Calculated properties

Compound & Symmetry & Case & Functional & Remark & Result \\
\hline
YPO4·2H2O & C2/c & electrons & r2SCAN with spin–orbit coupling & - & absolute Seebeck coefficient S(T = 900 K) at doping level N = 1e+18 cm⁻³ -612 uV/K; absolute Seebeck coefficient S(T = 900 K) at doping level N = 1e+19 cm⁻³ -414 uV/K; absolute Seebeck coefficient S(T = 900 K) at doping level N = 1e+20 cm⁻³ -229 uV/K; absolute Seebeck coefficient S(T = 900 K) at doping level N = 1e+21 cm⁻³ -99 uV/K \\
triclinic As2Se3 & No. 2 & free holes & HSE06 with spin–orbit coupling & - & absolute Seebeck coefficient S(T = 900 K) at doping level N = 1e+18 cm⁻³ 637 uV/K; absolute Seebeck coefficient S(T = 900 K) at doping level N = 1e+19 cm⁻³ 439 uV/K; absolute Seebeck coefficient S(T = 900 K) at doping level N = 1e+20 cm⁻³ 245 uV/K; absolute Seebeck coefficient S(T = 900 K) at doping level N = 1e+21 cm⁻³ 79 uV/K \\
tetragonal KAg2PS4 & No. 121 & free holes & r2SCAN with spin–orbit coupling & - & absolute Seebeck coefficient S(T = 900 K) at doping level N = 1e+18 cm⁻³ 640 uV/K; absolute Seebeck coefficient S(T = 900 K) at doping level N = 1e+19 cm⁻³ 443 uV/K; absolute Seebeck coefficient S(T = 900 K) at doping level N = 1e+20 cm⁻³ 263 uV/K; absolute Seebeck coefficient S(T = 900 K) at doping level N = 1e+21 cm⁻³ 126 uV/K \\
bismuthinite (Bi2S3) & Pnma & electrons & HSE06 with spin–orbit coupling & - & absolute Seebeck coefficient S(T = 900 K) at doping level N = 1e+18 cm⁻³ -599 uV/K; absolute Seebeck coefficient S(T = 900 K) at doping level N = 1e+19 cm⁻³ -402 uV/K; absolute Seebeck coefficient S(T = 900 K) at doping level N = 1e+20 cm⁻³ -209 uV/K; absolute Seebeck coefficient S(T = 900 K) at doping level N = 1e+21 cm⁻³ -67 uV/K \\
karrooite (MgTi2O5) & Cmcm & electrons & r2SCAN with spin–orbit coupling & - & absolute Seebeck coefficient S(T = 900 K) at doping level N = 1e+18 cm⁻³ -770 uV/K; absolute Seebeck coefficient S(T = 900 K) at doping level N = 1e+19 cm⁻³ -572 uV/K; absolute Seebeck coefficient S(T = 900 K) at doping level N = 1e+20 cm⁻³ -374 uV/K; absolute Seebeck coefficient S(T = 900 K) at doping level N = 1e+21 cm⁻³ -177 uV/K \\
monoclinic In3SiF7 & No. 8 & free holes & r2SCAN with spin–orbit coupling & - & absolute Seebeck coefficient S(T = 900 K) at doping level N = 1e+18 cm⁻³ 736 uV/K; absolute Seebeck coefficient S(T = 900 K) at doping level N = 1e+19 cm⁻³ 538 uV/K; absolute Seebeck coefficient S(T = 900 K) at doping level N = 1e+20 cm⁻³ 339 uV/K; absolute Seebeck coefficient S(T = 900 K) at doping level N = 1e+21 cm⁻³ 142 uV/K \\
Cu2O & P21/m & electrons & r2SCAN with spin–orbit coupling & The undoped crystal's own electrons and holes change the coefficient by 10 μV/K or more up to 10¹⁹ per cm³ at 300 K, up to 10¹⁹ at 600 K and up to 10²⁰ at 900 K, and the second set's often at heavier doping and lower temperature too. Those values, of which some even have their sign reversed, hang on the overlap, and on giving electrons and holes the same relaxation time. r2SCAN can close a real gap. HSE06 gives these bands a gap of 0.35 eV & absolute Seebeck coefficient S(T = 900 K) at doping level N = 1e+18 cm⁻³ -12 uV/K; absolute Seebeck coefficient S(T = 900 K) at doping level N = 1e+19 cm⁻³ -15 uV/K; absolute Seebeck coefficient S(T = 900 K) at doping level N = 1e+20 cm⁻³ -41 uV/K; absolute Seebeck coefficient S(T = 900 K) at doping level N = 1e+21 cm⁻³ -80 uV/K \\
rhombohedral TlLuTe2 & No. 166 & free carriers (electrons) & HSE06 with spin–orbit coupling & - & absolute Seebeck coefficient S(T = 900 K) at doping level N = 1e+18 cm⁻³ -368 uV/K; absolute Seebeck coefficient S(T = 900 K) at doping level N = 1e+19 cm⁻³ -514 uV/K; absolute Seebeck coefficient S(T = 900 K) at doping level N = 1e+20 cm⁻³ -324 uV/K; absolute Seebeck coefficient S(T = 900 K) at doping level N = 1e+21 cm⁻³ -142 uV/K \\
tetragonal NiPd3S4 & No. 84 & free carriers (electrons) & r2SCAN with spin–orbit coupling & The undoped crystal's own electrons and holes change the coefficient by 10 μV/K or more up to 10¹⁸ per cm³ at 300 K, up to 10¹⁹ at 600 K and up to 10²⁰ at 900 K, and the second set's often at heavier doping and lower temperature too. Those values hang on the gap, and on giving electrons and holes the same relaxation time. r2SCAN usually makes a gap too narrow. HSE06 gives these bands a gap of 1.06 eV & absolute Seebeck coefficient S(T = 900 K) at doping level N = 1e+18 cm⁻³ -195 uV/K; absolute Seebeck coefficient S(T = 900 K) at doping level N = 1e+19 cm⁻³ -197 uV/K; absolute Seebeck coefficient S(T = 900 K) at doping level N = 1e+20 cm⁻³ -187 uV/K; absolute Seebeck coefficient S(T = 900 K) at doping level N = 1e+21 cm⁻³ -101 uV/K \\
Ge2SeS & P21/m & electrons & HSE06 with spin–orbit coupling & - & absolute Seebeck coefficient S(T = 900 K) at doping level N = 1e+18 cm⁻³ -706 uV/K; absolute Seebeck coefficient S(T = 900 K) at doping level N = 1e+19 cm⁻³ -508 uV/K; absolute Seebeck coefficient S(T = 900 K) at doping level N = 1e+20 cm⁻³ -311 uV/K; absolute Seebeck coefficient S(T = 900 K) at doping level N = 1e+21 cm⁻³ -126 uV/K \\
KSbF6 & P42/mcm & holes & HSE06 with spin–orbit coupling & The holes are so heavy that they may hop rather than move in bands, which the calculation assumes & absolute Seebeck coefficient S(T = 900 K) at doping level N = 1e+18 cm⁻³ 920 uV/K; absolute Seebeck coefficient S(T = 900 K) at doping level N = 1e+19 cm⁻³ 721 uV/K; absolute Seebeck coefficient S(T = 900 K) at doping level N = 1e+20 cm⁻³ 523 uV/K; absolute Seebeck coefficient S(T = 900 K) at doping level N = 1e+21 cm⁻³ 326 uV/K \\
monoclinic GeS & No. 11 & free carriers (electrons) & HSE06 with spin–orbit coupling & - & absolute Seebeck coefficient S(T = 900 K) at doping level N = 1e+18 cm⁻³ -132 uV/K; absolute Seebeck coefficient S(T = 900 K) at doping level N = 1e+19 cm⁻³ -268 uV/K; absolute Seebeck coefficient S(T = 900 K) at doping level N = 1e+20 cm⁻³ -122 uV/K \\